{"compound": "ZnO(0001) (wurtzite, hydroxylated, 5.6 bridging OH/nm²)", "system": "surface Zn atom (bonded to 3 O, and to N of the adsorbate; 1.1 Å below the adsorbate-free surface's top heavy atom) beside the adsorbed product of the step O-Sn(iPr)(NMe2)2* + H2O → O-Sn(iPr)(NMe2)(OH)* + HNMe2 (earlier: Sn(iPr)(NMe2)3 binds at O-H and loses NMe2 as HNMe2), coverage 0.92 × 10¹⁴ cm⁻²", "method": "r2SCAN ΔSCF on r2SCAN+rVV10 geometries", "remark": "its lab check passed, but had no case like this; the slab has an unscreened polarization field; the product may have lower forms", "screening component of the substrate-referenced zinc 2p3/2 binding-energy shift [eV]": 0.00}